Calculated properties

PBEsol gives InNZr$_2$ (11$\bar{2}$0) in R$\bar{3}$m, rhombohedral (6.5 Å film) a WF of 3.3 eV.
optPBE-vdW predicts that the (001) surface of V4SbSe8 in F-43m (15.3 Å film) (remark: doubtful: it includes the strain energy of another functional's geometry) has a surface energy σ of 0.3 J/m2.
LDA gives a sheet of Ca2MnI6 in R-3 (2 layers) a net magnetization of 0.6 μB per atom.
PBEsol gives H$_{\mathrm{i}}^{0}$ in B$_6$TaTi$_2$ in P$\bar{3}$1m, trigonal (27-atom cell, from the pure elements) a formation energy E$_f$ of 1.8 eV.
PBEsol gives Y$_{\mathrm{Cu}}^{0}$ in CuMg$_{11}$Y in C2/m, monoclinic (52-atom cell, from the pure elements) (remark: doubtful) a formation energy E$_f$ of 0.9 eV.
r²SCAN predicts that CdO$_2$Zn (100) in Pna2$_1$, orthorhombic (11.8 Å film) has a surface energy σ of 1.0 J/m2.
r²SCAN predicts that Mo4Co3 in P6/mmm has an elastic constant C$_{33}$ of 594.1 GPa, an elastic constant C$_{44}$ of 120.3 GPa, a ν$_H$ of 0.313, a longitudinal sound speed in the polycrystalline material of 6.637 km/s, a S-wave velocity of the polycrystalline material of 3.461 km/s and a θ$_D$ from elastic constants of 488.9 K.
r²SCAN+D3(BJ) predicts that Te$_{\mathrm{Bi}}$ (site 1 of 2) in bismuth disulfide in C2/m, monoclinic (1 in 12) has a substitution energy E$_{sub}$ of 2.0 eV.
PBEsol gives Ni$_2$RhSc$_4$ (0001) in R$\bar{3}$m, rhombohedral (7.2 Å film) a surface energy σ of 1.1 J/m2.
r²SCAN predicts that a sheet of HfSe3 has an ionization potential (IP) of 5.6 eV.
HSE06 predicts that Si$_{\mathrm{Ge}}$ (site 1 of 3) in AgGe$_4$La$_2$Pd$_3$ in C222, orthorhombic (1 in 12) has a density of states within about 0.4 eV of the Fermi energy of 0.378 states/eV per atom.
PET-OMAD-S (machine-learned potential) predicts that Hf$_2$ScZr$_4$ (11$\bar{2}$0) in R$\bar{3}$m, rhombohedral (7.9 Å film) has a surface energy σ of 1.7 J/m2.
HISS+SOC predicts that the (110) surface of LaY4Ag in P4/mmm (10.1 Å film) (remark: doubtful: it includes the strain energy of another functional's geometry) has a surface energy σ of 0.9 J/m2.
HSE06 gives C$_{\mathrm{i}}^{0}$ in Cr$_3$V in Cmcm, orthorhombic (32-atom cell) a density of states within about 0.4 eV of the Fermi energy of 0.433 states/eV per atom.
r²SCAN+D3(BJ)-ATM predicts that Cl$_2$NbSe$_2$ in P$\bar{1}$, triclinic has a calculated E$_g$^dir of 1.274 eV.
rev-vdW-DF2 predicts that Mg$_{\mathrm{Ca}}$ (7-fold site) in Ca$_5$Ir$_3$O$_{12}$ in P$\bar{6}$2m, hexagonal (1 in 10) has a density of states within about 0.4 eV of the Fermi energy of 0.540 states/eV per atom.
r²SCAN predicts that H$_3$MgNi$_2$ (110) in Cmce, orthorhombic (8.0 Å film) has a slab thickness between the outermost nuclei of 7.301 Å and a closest atom–atom distance of 1.574 Å.
PBEsol gives CaMnOS in Cmc2$_1$, orthorhombic (remark: not the ground state) a compression modulus of 74 GPa.
HSE06 predicts that Cu$_2$MgO$_8$P$_2$ in C2, monoclinic has a calculated E$_{LUMO}$ − E$_{HOMO}$ of 3.599 eV and a largest local spin magnetic moment μ$_{spin}$ of 0.805 μB.
PBEsol predicts that the (110) surface of YScAgZn in F-43m (9.8 Å film) has a density of states within about 0.2 eV of the Fermi energy of 0.877 states/eV per atom.
r²SCAN+SOC gives the (110) surface of Mg3AgCu2 in P4/mmm (8.8 Å film) (remark: doubtful: it includes the strain energy of another functional's geometry) a surface energy σ of 1.0 J/m2.
HISS predicts that InGa3N2As2 in R3m has a calculated E$_{LUMO}$ − E$_{HOMO}$ of 0.000 eV.
WC predicts that Rb$_{\mathrm{Ba}}$ in Ag$_3$BaIn$_4$ in P4/mmm, tetragonal (1 in 4) (remark: doubtful: it includes the strain energy of another functional's geometry) has a substitution energy E$_{sub}$ of 1.6 eV.
r²SCAN predicts that a (11-20) film of CaLa2Ir (about 8 Å thick (on the ordered crystal's own axes), with Y for the outermost Ca) has a density of states within about 0.2 eV of the Fermi energy of 0.934 states/eV per atom, a spin polarization near E$_F$ of 7.26 % and a largest local spin magnetic moment μ$_{spin}$ of 0.740 μB.
BEEF-vdW predicts that Al$_{\mathrm{Sc}}^{0}$ in AlSc$_2$Y in P4/mmm, tetragonal (32-atom cell) has a density of states within about 0.4 eV of the Fermi energy of 1.181 states/eV per atom.
LDA gives V$_{\mathrm{Ge}}^{0}$ in CrCuGeS$_4$ in C2/m, monoclinic (28-atom cell) (remark: doubtful) a total spin moment per cell of 0.316 μB and a largest local spin magnetic moment μ$_{spin}$ of 2.376 μB.
PBEsol gives Co substituting for Al in Al2O3 in Pbcn (1 in 16) a calculated E$_{LUMO}$ − E$_{HOMO}$ of 1.677 eV.
PBEsol predicts that V$_{\mathrm{O}}^{0}$ (site 2 of 2) in Al$_2$IrO$_6$ in P4$_2$/mnm, tetragonal (36-atom cell) has a density of states within about 0.4 eV of the Fermi energy of 0.463 states/eV per atom.
HSE06 gives the (10-10) surface of LaPd2Ga in R-3m (7.6 Å film) (remark: doubtful: it includes the strain energy of another functional's geometry) a surface energy σ of 1.2 J/m2.
r²SCAN predicts that V$_{\mathrm{Al}}^{0}$ (next to 6 Al, 3 Cu and 3 Ti) in AlCuTi$_2$ in P3m1, trigonal (32-atom cell) has a mean outward displacement of first-shell atoms from the defect site of 0.012 Å and a max. displacement of host atoms of 0.083 Å.
PBEsol predicts that Si$_{\mathrm{As}}$ in AsO$_3$Sc in R3m, rhombohedral (1 in 7) has a total spin moment per cell of 1 μB and a largest local spin magnetic moment μ$_{spin}$ of 0.282 μB.
vdW-DF gives IrRu$_2$Sc$_3$ (10$\bar{1}$0) in P$\bar{3}$m1, trigonal (7.8 Å film) a calculated energy gap of 0.0 eV.